Ga2Al2BAs5 (R3m, no. 160), (11-20) slab, film 7.8 angstroms in thickness by HSE06 → surface energy 0.60 J/m²